DFT results

When Be2BO4H (#4) is calculated with HSE06, the calculated minimum vertical gap between the valence and conduction bands is 8.08 eV.